Calculated properties

formula, symmetry, system, functional, remark, result
NiCo3Si8, "Pm-3m, No. 221", "neutral vacancy on the Co sublattice, vs. pure elements, 24 atoms/cell", r2SCAN meta-GGA, -, defect formation energy 2.84 eV
tetragonal diplatinum silicide, -, "(100) surface plane, 9.9-Å-thick slab", DFT (PBEsol), doubtful: it includes the strain energy of another functional's geometry, surface energy σ 1.85 J m⁻²